amorphous HfO2 with 6.7 OH/nm², reaction O-H* + HfCl4 → O-HfCl3* + HCl at a full inhibitor layer of bis(dimethylamino)dimethylsilane (bound by SiMe2(NMe2)2 + H* → SiC4H12N* + C2H7N; 1.7 per nm²), 1.19 nm² cell | r2SCAN+rVV10 (remark: one patch of a glass that a learned potential made) | q_Bader of the reacting H atom at the transition state 0.43 e | q_Bader of the reacting Hf atom at the transition state 2.58 e | q_Bader of the reacting Cl atom at the transition state -0.50 e
wurtzite CoO(0001) with 5.7 bridging OH per nm² (a model of cobalt's native oxide), reaction O-H* + Ru(EtCp)2 → O-Ru(EtCp)* + EtCpH (Ru(EtCp)2 = bis(ethylcyclopentadienyl)ruthenium) at a full inhibitor layer of aniline (bound by aniline + OH* → C6H6N* + H2O; 3.6 per nm²), less one molecule per cell,, 1.40 nm² cell | r2SCAN+rVV10 (remark: the reference layer relaxed to a lower form) | q_Bader of the reacting H atom at the transition state 0.37 e | q_Bader of the reacting Ru atom at the transition state 0.78 e | q_Bader of the reacting C atom at the transition state -0.23 e
(101) surface of α-cristobalite SiO2 with 4.9 Si–H bonds per nm², reaction Si-H* + SiMe3(NMe2) → Si-NMe2* + SiHMe3 (SiMe3(NMe2) = (dimethylamino)trimethylsilane), 1.63 nm² cell | r2SCAN+rVV10 | q_Bader of the reacting H atom at the transition state -0.73 e | q_Bader of the reacting N atom at the transition state -1.52 e
amorphous TiO2 with 4.1 OH/nm², reaction O-H* + HfCl4 → O-HfCl3* + HCl at a full inhibitor layer of acetylacetone (enol) (bound by Hacac + OH* → C5H7O2* + H2O; 2.0 per nm²), less one molecule per cell,, 1.46 nm² cell | r2SCAN+rVV10 (remark: one patch of a glass that a learned potential made) | q_Bader of the reacting H atom at the transition state 0.56 e | q_Bader of the reacting Hf atom at the transition state 2.58 e | q_Bader of the reacting Cl atom at the transition state -0.67 e
TiN(111) surface with a full O monolayer at bulk-continuation N sites, one in three O present as O-H, reaction O-H* + MoOF4 → O-MoOF3* + HF, 0.93 nm² cell | r2SCAN+rVV10 | q_Bader of the reacting H atom at the transition state 0.69 e | q_Bader of the reacting Mo atom at the transition state 2.78 e | q_Bader of the reacting F atom at the transition state -0.73 e
bare ruthenium(0001), reaction [C5H6O2]H* + MoO2Cl2 → [C5H6O2]MoOCl2(OH)* at a full inhibitor layer of acetylacetone (enol) (bound by Hacac → C5H7O2* + ½ H2; 2.5 per nm²), 1.57 nm² cell | r2SCAN+rVV10 | q_Bader of the reacting H atom at the transition state 0.64 e | q_Bader of the reacting Mo atom at the transition state 2.30 e
hydroxylated α-Al2O3(0001) surface (15.3 bridging OH nm⁻²), reaction O-H* + W(NtBu)2(NMe2)2 → O-W(NtBu)2(NMe2)* + HNMe2 (first ligand exchange), 1.37 nm² cell | r2SCAN+rVV10 | Bader charge of reacting H (TS) 0.58 e | Bader charge of reacting W (TS) 2.55 e | Bader charge of reacting N (TS) -1.17 e
a-Si3N4 with 4.3 NH2/nm² and 4.3 NH/nm², reaction N-H* + Hf(NMe2)4 → N-Hf(NMe2)3* + HNMe2 (Hf(NMe2)4 = tetrakis(dimethylamido)hafnium) at a full inhibitor layer of dichlorodimethylsilane (bound by SiMe2Cl2 + H* → SiC2H6Cl* + HCl; 2.6 per nm²), 1.16 nm² cell | r2SCAN+rVV10 (remark: one patch of a glass that a learned potential made; the slab has a lower form) | q_Bader of the reacting H atom at the transition state 0.47 e | q_Bader of the reacting Hf atom at the transition state 2.42 e
θ-TaN(0001), with a full layer of NH in the places of the next N, reaction N-H* + HfCl4 → N-HfCl3* + HCl (first ligand exchange), 0.89 nm² cell | r2SCAN+rVV10 | Bader charge of reacting H (TS) 0.41 e | Bader charge of reacting Hf (TS) 2.49 e | Bader charge of reacting Cl (TS) -0.55 e
bare W(110), reaction Hacac → acac* + H* (by O-H scission; Hacac = acetylacetone (enol)), 1.13 nm² cell | r2SCAN+rVV10 | q_Bader of the reacting H atom at the transition state 0.07 e
hydroxylated (-111) surface of monoclinic ZrO2, with 4.5 bridging OH groups per nm², reaction O-H* + Hf(NMe2)4 → O-Hf(NMe2)3* + HNMe2 (Hf(NMe2)4 = tetrakis(dimethylamido)hafnium) at a full inhibitor layer of bis(dimethylamino)dimethylsilane (bound by SiMe2(NMe2)2 + H* → SiC4H12N* + C2H7N; 2.3 per nm²), less one molecule per cell,, 1.33 nm² cell | r2SCAN+rVV10 | q_Bader of the reacting H atom at the transition state 0.56 e | q_Bader of the reacting Hf atom at the transition state 2.50 e | q_Bader of the reacting N atom at the transition state -1.22 e
AlN(10-10), with one NH2 on each top Al and one H on each top N, reaction N-H* + Hf(NEtMe)4 → N-Hf(NEtMe)3* + HNEtMe (first ligand exchange), 0.93 nm² cell | r2SCAN+rVV10 (remark: crowded by its periodic images) | Bader charge of reacting H (TS) 0.45 e | Bader charge of reacting Hf (TS) 2.46 e
Cu2O(100) with 5.6 bridging OH/nm² (model of native copper oxide), reaction O-H* + Hf(OtBu)4 → O-Hf(OtBu)3* + tBuOH (Hf(OtBu)4 = tetrakis(tert-butoxo)hafnium), 1.43 nm² cell | r2SCAN+rVV10 (remark: crowded by its periodic images) | q_Bader of the reacting H atom at the transition state 0.62 e | q_Bader of the reacting Hf atom at the transition state 2.68 e